Computed values

crystal, theory, "d(N_ads–Ir_surf), shortest [Å]", "d(B_ads–Ir_surf), shortest [Å]", length of the longest N-B bond within the adsorbed species [Å]
adsorbed NBN on Ir(211), rev-vdW-DF2, 1.98, 2.20, 1.47